Crystal; Case; Method; Remark; Result
F diffusion along the coincidence interface of Ir(111) with O-terminated α-quartz SiO2(0001); matched at 13:4 surface cells, rotated by 13.9°, SiO2 strained by -0.4% and -0.4%; r²SCAN; "this method missed its lab check; an idealized interface; metastable, as the host can rebuild around the defect; some host atoms leave their sites in the lowest form; the defect probably lies lower away from the interface"; "migration barrier of the interstitial F (along [-101]) 1.29 eV; migration barrier of the interstitial F (along [1-21]) 1.29 eV"
F interface diffusion at the Cu(111) ∥ TaN(0001) CSL interface (WC-type TaN, N termination); 4:3 supercell match, relative rotation 30°, with the strain (-0.6% and -0.6%) applied to TaN; GGA-PBEsol; "the same calculation in r2SCAN missed its lab check; an idealized interface; some host atoms leave their sites in the lowest form"; "migration barrier of the interstitial F (along [-101]) 0.18 eV; migration barrier of the interstitial F (along [1-21]) 0.18 eV"
F diffusion along the coherent interface of W(001) with TiN(001); matched at 1:1 surface cells, rotated by 0°, TiN strained by 5.9% and 5.9%; RPBE; "the same calculation in r2SCAN missed its lab check; an idealized interface; metastable, as the host can rebuild around the defect"; "migration barrier of the interstitial F (along [010]) 0.69 eV; migration barrier of the interstitial F (along [-100]) 0.69 eV"